According to r2SCAN meta-GGA, a Zn atom (bonded to 4 O; 2.83 Å from the defect) at interstitial H (charge -1; as H on metal; nearest metals In at 1.8 Å, In at 1.9 Å, Zn at 2.8 Å, Zn at 3.0 Å and Zn at 3.3 Å) in amorphous InGaZnO4 of low density (5.24 g/cm³) (remark: not checked against measurements; a learned potential made the glass; usually not the lowest form at this charge; includes a lasting rearrangement of the glass; without the cell's charged background, about 0.2 eV higher per unit of positive charge; with the core hole its sign may differ) has an initial-state chemical shift of the Zn 1s binding energy from its mean in the defect-free film of -0.17 eV and a ΔEB(Zn 1s, initial state) with respect to the same site in the defect-free cell of -0.17 eV.